DFT results

[GGA-PBEsol] In2GaTe3 in P-3m1, trigonal, -1% biaxial strain parallel to (0001): ρ(300 K) = 21.0 μΩ cm
[r²SCAN] PdIn2 in P4/mmm, tetragonal: ρ(300 K) = 11.0 μΩ cm
[r²SCAN] HfZrTiN2 in R3m, rhombohedral: ρ(300 K) = 38.7 μΩ cm
[r²SCAN] PdCu3 in Cmcm: ρ(300 K) = 3.3 μΩ cm